Calculated properties

Hf (No. 194), Mn diffusing by the vacancy mechanism, substitutional on the Hf site, paired with V_Hf | r2SCAN meta-GGA | m_Mn, lowest-energy state: 3.98 μ_B | ΔV_rel (ground state): -13.9 Å^3 | nearest manganese-hafnium separation in the lowest-energy state: 3.05 Å
Ru (P63/mmc), Mn-O pair (Mn on Ru's site and interstitial O), 96-site supercell, 1.80 Å apart, sharing no host neighbours, O beside 3 Ru | r2SCAN meta-GGA (remark: the functionals find different magnetic states) | μ(Mn): 2.78 μ_B | μ(O): 0.02 μ_B
ScAl (Pm-3m), Mn migration by the vacancy mechanism, on Al's site, paired with a vacancy of Al | RPBE on r²SCAN geometries | transition-state manganese magnetic moment: 2.87 μ_B